Simulation summary

stannite-type ZnCu₂SiTe₄(001) surface, against: TiO2 / band alignment (HSE06, as a correction to r2SCAN+rVV10) / barrier for electrons from rutile TiO2 by HSE06 1.19 eV / barrier for holes from rutile TiO2 by HSE06 -3.54 eV / limiting barrier from rutile TiO2 by HSE06 -3.54 eV